Task: estimate the DFT-HSE06 result for the $\mathrm{C_{N}}$–$\mathrm{Ca_{Al}}$ center in Al1 N1 (minimum-energy configuration at every charge state) (remark: not checked against measurements).
Answer: lowest principal elastic dipole moment at charge -1 and E$_{F}$ = E$_{v}$ (positive sign: defect expands the lattice) 8.9 eV, intermediate principal component of the defect elastic dipole in charge state -1, Fermi energy at the valence-band maximum, positive for a defect that expands the host 28.3 eV and largest elastic dipole eigenvalue at charge -1, Fermi energy at the valence-band maximum (positive if the lattice expands) 28.3 eV

Task: estimate the DFT-r2SCAN result for the $\mathrm{Cd_{In}}$–$\mathrm{P_{In}}$ center in In1 P1 (minimum-energy configuration at every charge state).
Answer: lowest principal elastic dipole moment at charge 0 (positive sign: defect expands the lattice) -8.0 eV, median of the three elastic dipole tensor eigenvalues for the defect with charge 0 (positive when the crystal tends to expand) -7.2 eV and largest principal value of the elastic dipole tensor in charge state 0 (positive for lattice expansion) 0.1 eV

Task: estimate the DD-r2SCAN result for the $\mathrm{N_{O}}$–$\mathrm{Y_{Zr}}$ center in zircon-type ZrSiO$_{4}$ (minimum-energy configuration at every charge state) (remark: the supercell may bias an open shell's anisotropy; not checked against measurements).
Answer: lowest principal elastic dipole moment at charge 0 (positive sign: defect expands the lattice) 12.3 eV, median of the three elastic dipole tensor eigenvalues for the defect with charge 0 (positive when the crystal tends to expand) 16.8 eV and largest principal value of the elastic dipole tensor in charge state 0 (positive for lattice expansion) 20.2 eV

Task: estimate the DFT-r2SCAN result for the $\mathrm{Si_{Ga}}$–$\mathrm{H_{i}}$ center in As1 Ga1 (minimum-energy configuration at every charge state) (remark: the pair may not be bound).
Answer: lowest principal elastic dipole moment at charge +2 and E$_{F}$ = E$_{v}$ (positive sign: defect expands the lattice) 4.3 eV, intermediate principal component of the defect elastic dipole in charge state +2, Fermi energy at the valence-band maximum, positive for a defect that expands the host 4.4 eV and largest elastic dipole eigenvalue at charge +2, Fermi energy at the valence-band maximum (positive if the lattice expands) 8.5 eV

Q: What does DD-r2SCAN give for the $\mathrm{Ba_{Hf}}$–$\mathrm{Cu_{i}}$ center in monoclinic HfO$_{2}$ (minimum-energy configuration at every charge state) (remark: not checked against measurements)?
A: The lowest principal elastic dipole moment at charge -3 and E$_{F}$ = E$_{v}$ (positive sign: defect expands the lattice) is 29.2 eV, the intermediate principal component of the defect elastic dipole in charge state -3, Fermi energy at the valence-band maximum, positive for a defect that expands the host is 38.5 eV and the largest elastic dipole eigenvalue at charge -3, Fermi energy at the valence-band maximum (positive if the lattice expands) is 59.2 eV.

Q: What does DFT-r2SCAN give for the $\mathrm{Mg_{Si}}$–$\mathrm{Ti_{Si}}$ center in 4H-SiC (minimum-energy configuration at every charge state) (remark: the spin is unsure; not checked against measurements)?
A: The lowest principal elastic dipole moment at charge 0 (positive sign: defect expands the lattice) is 15.2 eV, the median of the three elastic dipole tensor eigenvalues for the defect with charge 0 (positive when the crystal tends to expand) is 17.8 eV and the largest principal value of the elastic dipole tensor in charge state 0 (positive for lattice expansion) is 21.2 eV.

Q: What does DFT-r2SCAN give for Mg on Sc's site next to a vacancy of Sc in cubic Sc2O3 [Ia-3] (in the lowest form on its migration path) (remark: the pair may not be bound; a rival form or path lies close; not checked against measurements)?
A: The lowest principal elastic dipole moment at charge -4 and E$_{F}$ = E$_{v}$ (positive sign: defect expands the lattice) is 9.4 eV, the intermediate principal component of the defect elastic dipole in charge state -4, Fermi energy at the valence-band maximum, positive for a defect that expands the host is 10.6 eV and the largest elastic dipole eigenvalue at charge -4, Fermi energy at the valence-band maximum (positive if the lattice expands) is 17.9 eV.

Task: estimate the DFT-r2SCAN result for Ge on In's site next to Mg on In's site in bixbyite In2O3 [Ia-3] (in its lowest form at each charge) (remark: not checked against measurements).
Answer: lowest principal elastic dipole moment at charge 0 (positive sign: defect expands the lattice) -17.9 eV, median of the three elastic dipole tensor eigenvalues for the defect with charge 0 (positive when the crystal tends to expand) -16.5 eV and largest principal value of the elastic dipole tensor in charge state 0 (positive for lattice expansion) -13.4 eV

Q: What does DFT-r2SCAN give for the $\mathrm{Ca_{Y}}$–$\mathrm{v_{Y}}$ center in cubic Y$_{2}$O$_{3}$ (in the lowest-energy configuration along its migration path) (remark: the pair may not be bound; a rival form or path lies close; not checked against measurements)?
A: The lowest principal elastic dipole moment at charge -4 and E$_{F}$ = E$_{v}$ (positive sign: defect expands the lattice) is 13.8 eV, the intermediate principal component of the defect elastic dipole in charge state -4, Fermi energy at the valence-band maximum, positive for a defect that expands the host is 14.1 eV and the largest elastic dipole eigenvalue at charge -4, Fermi energy at the valence-band maximum (positive if the lattice expands) is 24.7 eV.

Q: What does HSEsol give for Sc on Al's site in alpha-Al2O3 [R-3c] (in its lowest form at each charge) (remark: not checked against measurements)?
A: The lowest principal elastic dipole moment at charge 0 (positive sign: defect expands the lattice) is 10.4 eV, the median of the three elastic dipole tensor eigenvalues for the defect with charge 0 (positive when the crystal tends to expand) is 13.6 eV and the largest principal value of the elastic dipole tensor in charge state 0 (positive for lattice expansion) is 13.6 eV.

Q: What does DFT-r2SCAN give for the $\mathrm{N_{P}}$–$\mathrm{v_{Ga}}$ center in Ga1 P1 (minimum-energy configuration at every charge state) (remark: not checked against measurements)?
A: The lowest principal elastic dipole moment at charge -3 and E$_{F}$ = E$_{v}$ (positive sign: defect expands the lattice) is -15.7 eV, the intermediate principal component of the defect elastic dipole in charge state -3, Fermi energy at the valence-band maximum, positive for a defect that expands the host is -15.7 eV and the largest elastic dipole eigenvalue at charge -3, Fermi energy at the valence-band maximum (positive if the lattice expands) is -9.1 eV.

Q: What does DFT-HSE06 give for the $\mathrm{Au_{Si}}$–$\mathrm{H_{i}}$ center in Si (minimum-energy configuration at every charge state)?
A: The lowest principal elastic dipole moment at charge -1 and E$_{F}$ = E$_{v}$ (positive sign: defect expands the lattice) is -1.3 eV, the intermediate principal component of the defect elastic dipole in charge state -1, Fermi energy at the valence-band maximum, positive for a defect that expands the host is 2.0 eV and the largest elastic dipole eigenvalue at charge -1, Fermi energy at the valence-band maximum (positive if the lattice expands) is 8.4 eV.

Task: estimate the DFT-r2SCAN result for the $\mathrm{Cu_{Zn}}$–$\mathrm{Sn_{Zn}}$ center in O1 Zn1 (minimum-energy configuration at every charge state) (remark: not checked against measurements).
Answer: lowest principal elastic dipole moment at charge +2 and E$_{F}$ = E$_{v}$ (positive sign: defect expands the lattice) 9.9 eV, intermediate principal component of the defect elastic dipole in charge state +2, Fermi energy at the valence-band maximum, positive for a defect that expands the host 12.3 eV and largest elastic dipole eigenvalue at charge +2, Fermi energy at the valence-band maximum (positive if the lattice expands) 13.4 eV

Q: What does HSEsol give for the $\mathrm{Nb_{Sn}}$–$\mathrm{Zn_{Sn}}$ center in rutile SnO$_{2}$ (minimum-energy configuration at every charge state) (remark: the supercell may bias an open shell's anisotropy; not checked against measurements)?
A: The lowest principal elastic dipole moment at charge +1 and E$_{F}$ = E$_{v}$ (positive sign: defect expands the lattice) is -1.3 eV, the intermediate principal component of the defect elastic dipole in charge state +1, Fermi energy at the valence-band maximum, positive for a defect that expands the host is -0.5 eV and the largest elastic dipole eigenvalue at charge +1, Fermi energy at the valence-band maximum (positive if the lattice expands) is 3.7 eV.

Q: What does DFT-r2SCAN give for the $\mathrm{As_{C}}$–$\mathrm{Be_{C}}$ center in C [Fd$\bar{3}$m] (minimum-energy configuration at every charge state)?
A: The lowest principal elastic dipole moment at charge +1 and E$_{F}$ = E$_{v}$ (positive sign: defect expands the lattice) is 7.2 eV, the intermediate principal component of the defect elastic dipole in charge state +1, Fermi energy at the valence-band maximum, positive for a defect that expands the host is 44.1 eV and the largest elastic dipole eigenvalue at charge +1, Fermi energy at the valence-band maximum (positive if the lattice expands) is 44.1 eV.

Q: What does DD-r2SCAN give for the $\mathrm{C_{O}}$–$\mathrm{Y_{Zr}}$ center in ordered Hf$_{0.5}$Zr$_{0.5}$O$_{2}$ [Pc] (ordered alloy, ground-state structure in each charge state) (remark: not checked against measurements)?
A: The lowest principal elastic dipole moment at charge +1 and E$_{F}$ = E$_{v}$ (positive sign: defect expands the lattice) is 8.1 eV, the intermediate principal component of the defect elastic dipole in charge state +1, Fermi energy at the valence-band maximum, positive for a defect that expands the host is 12.2 eV and the largest elastic dipole eigenvalue at charge +1, Fermi energy at the valence-band maximum (positive if the lattice expands) is 21.8 eV.

Task: estimate the DFT-r2SCAN result for Hf on Si's site next to Mg on Si's site in β-Si3N4 [P63/m] (in its lowest form at each charge) (remark: not checked against measurements).
Answer: lowest principal elastic dipole moment at charge -2 and E$_{F}$ = E$_{v}$ (positive sign: defect expands the lattice) 20.7 eV, intermediate principal component of the defect elastic dipole in charge state -2, Fermi energy at the valence-band maximum, positive for a defect that expands the host 35.6 eV and largest elastic dipole eigenvalue at charge -2, Fermi energy at the valence-band maximum (positive if the lattice expands) 45.1 eV

Q: What does DFT-HSE06 give for the $\mathrm{Ag_{Zn}}$–$\mathrm{v_{Zn}}$ center in zinc-blende ZnS (minimum-energy configuration at every charge state) (remark: not checked against measurements)?
A: The lowest principal elastic dipole moment at charge -2 and E$_{F}$ = E$_{v}$ (positive sign: defect expands the lattice) is -2.6 eV, the intermediate principal component of the defect elastic dipole in charge state -2, Fermi energy at the valence-band maximum, positive for a defect that expands the host is 1.2 eV and the largest elastic dipole eigenvalue at charge -2, Fermi energy at the valence-band maximum (positive if the lattice expands) is 1.8 eV.

Q: What does DFT-r2SCAN give for the $\mathrm{Al_{Zr}}$–$\mathrm{C_{O}}$ center in monoclinic ZrO$_{2}$ (minimum-energy configuration at every charge state) (remark: not checked against measurements)?
A: The lowest principal elastic dipole moment at charge +1 and E$_{F}$ = E$_{v}$ (positive sign: defect expands the lattice) is -7.7 eV, the intermediate principal component of the defect elastic dipole in charge state +1, Fermi energy at the valence-band maximum, positive for a defect that expands the host is -2.7 eV and the largest elastic dipole eigenvalue at charge +1, Fermi energy at the valence-band maximum (positive if the lattice expands) is 8.2 eV.

Q: What does DFT-r2SCAN give for $\mathrm{Ca_{i}}$ in sinoite (Si$_{2}$N$_{2}$O) (in the lowest-energy configuration along its migration path) (remark: not checked against measurements)?
A: The lowest principal elastic dipole moment at charge +2 and E$_{F}$ = E$_{v}$ (positive sign: defect expands the lattice) is -3.3 eV, the intermediate principal component of the defect elastic dipole in charge state +2, Fermi energy at the valence-band maximum, positive for a defect that expands the host is -1.7 eV and the largest elastic dipole eigenvalue at charge +2, Fermi energy at the valence-band maximum (positive if the lattice expands) is 4.6 eV.

Q: What does DFT-HSE06 give for the $\mathrm{Mg_{Ga}}$–$\mathrm{Mn_{Ga}}$ center in Ga1 N1 (minimum-energy configuration at every charge state) (remark: not checked against measurements)?
A: The lowest principal elastic dipole moment at charge -1 and E$_{F}$ = E$_{v}$ (positive sign: defect expands the lattice) is 2.2 eV, the intermediate principal component of the defect elastic dipole in charge state -1, Fermi energy at the valence-band maximum, positive for a defect that expands the host is 6.7 eV and the largest elastic dipole eigenvalue at charge -1, Fermi energy at the valence-band maximum (positive if the lattice expands) is 7.6 eV.

Q: What does DFT-PBEsol give for $\mathrm{S_{i}}$ in alpha-quartz GeO$_{2}$ (in the lowest-energy configuration along its migration path) (remark: a rival form or path lies close; not checked against measurements)?
A: The lowest principal elastic dipole moment at charge 0 (positive sign: defect expands the lattice) is 1.9 eV, the median of the three elastic dipole tensor eigenvalues for the defect with charge 0 (positive when the crystal tends to expand) is 4.8 eV and the largest principal value of the elastic dipole tensor in charge state 0 (positive for lattice expansion) is 8.6 eV.

Task: estimate the DFT-HSE06 result for interstitial In in rhombohedral LaAlO3 [R-3c] (in the lowest form on its migration path) (remark: rough, as the host's stress is far from linear; depends on the cell's size; a rival form or path lies close; not checked against measurements).
Answer: lowest principal elastic dipole moment at charge +1 and E$_{F}$ = E$_{v}$ (positive sign: defect expands the lattice) 32.1 eV, intermediate principal component of the defect elastic dipole in charge state +1, Fermi energy at the valence-band maximum, positive for a defect that expands the host 34.9 eV and largest elastic dipole eigenvalue at charge +1, Fermi energy at the valence-band maximum (positive if the lattice expands) 52.5 eV